Calculated properties

We ran r2SCAN meta-GGA on silver thiogallate (space group P3m1, #156) and found that its density is 5.30 g/cm3, its decomposition energy (negative if stable) is 145 meV atom⁻¹ and its cohesive energy of the solid is 3.38 eV atom⁻¹. In the lab, AgGaS2 (I-42d) shows a density of 4.58 g/cm³. We ran r2SCAN meta-GGA on Ti8MnCu3 (space group P4/mmm, #123) and found that its density is 5.62 g/cm3, its decomposition energy (negative if stable) is 20 meV atom⁻¹, its cohesive energy of the solid is 4.45 eV atom⁻¹ and its density of states at the Fermi level is 0.61 per eV per atom. We ran r2SCAN meta-GGA on NeV54 (space group P4/mmm, #123) (no spin) and found that its density is 6.28 g/cm3, its cohesive energy of the solid is 4.48 eV atom⁻¹ and its density of states at the Fermi level is 1.392 per eV per atom. When Ho6HfTa5N12 (space group P-62m, #189) is calculated with r2SCAN meta-GGA, the density is 12.88 g/cm3, the decomposition energy (negative if stable) is 28 meV atom⁻¹ and the density of states at the Fermi level is 0.11 per eV per atom. When HfTaAlC (space group P6_3mc, #186) is calculated with r2SCAN meta-GGA, the density is 10.84 g/cm3, the decomposition energy (negative if stable) is 27 meV atom⁻¹, the cohesive energy of the solid is 7.08 eV atom⁻¹ and the density of states at the Fermi level is 0.29 per eV per atom. We ran r2SCAN meta-GGA on WIr2 (space group Pnma, #62) and found that its density is 21.50 g/cm3, its decomposition energy (negative if stable) is -22 meV atom⁻¹, its cohesive energy of the solid is 7.77 eV atom⁻¹ and its density of states at the Fermi level is 0.25 per eV per atom. We ran r²SCAN+rVV10 on CsPrZnSe3 (space group Cmcm, #63) and found that its density is 5.05 g/cm3 and its decomposition energy (negative if stable) is -3 meV atom⁻¹. When Sc2GaP (space group Cmcm) is calculated with r2SCAN meta-GGA, the density is 4.07 g/cm3, the decomposition energy (negative if stable) is 8 meV atom⁻¹, the cohesive energy of the solid is 4.75 eV atom⁻¹ and the density of states at the Fermi level is 0.47 per eV per atom. When MnGa2F6 (space group Pnma, #62) is calculated with r2SCAN meta-GGA, the density is 3.93 g/cm3, the decomposition energy (negative if stable) is 74 meV atom⁻¹ and the cohesive energy of the solid is 4.19 eV atom⁻¹. When Ba2TaN3 (space group C2/c, #15) is calculated with r2SCAN meta-GGA, the density is 6.79 g/cm3, the decomposition energy (negative if stable) is -256 meV atom⁻¹ and the cohesive energy of the solid is 5.70 eV atom⁻¹. We ran r²SCAN+rVV10 on Cu2CdSiSe3S (space group Pmn2_1, #31) and found that its density is 5.24 g/cm3, its decomposition energy (negative if stable) is 3 meV atom⁻¹ and its cohesive energy of the solid is 3.70 eV atom⁻¹. When HfGa (space group P4/mmm, #123) is calculated with r²SCAN+rVV10, the density is 11.54 g/cm3, the cohesive energy of the solid is 5.32 eV atom⁻¹ and the density of states at the Fermi level is 0.541 per eV per atom. We ran r2SCAN meta-GGA on Ba2CuScO4 (space group P4/mmm, #123) and found that its density is 5.47 g/cm3, its decomposition energy (negative if stable) is -41 meV atom⁻¹ and its cohesive energy of the solid is 5.72 eV atom⁻¹. When ordered Ta0.25Nb0.75 (space group Fm-3m, #225) is calculated with r2SCAN meta-GGA, the density is 10.58 g/cm3, the decomposition energy (negative if stable) is 7 meV atom⁻¹, the cohesive energy of the solid is 6.81 eV atom⁻¹ and the density of states at the Fermi level is 1.38 per eV per atom. We ran r2SCAN meta-GGA on RbY3O5 (space group Pnma) and found that its density is 4.65 g/cm3, its decomposition energy (negative if stable) is 50 meV atom⁻¹ and its cohesive energy of the solid is 6.45 eV atom⁻¹. When Ta2VB2 (space group P4/mbm, #127) is calculated with r2SCAN meta-GGA, the density is 12.41 g/cm3, the cohesive energy of the solid is 7.41 eV atom⁻¹ and the density of states at the Fermi level is 0.287 per eV per atom.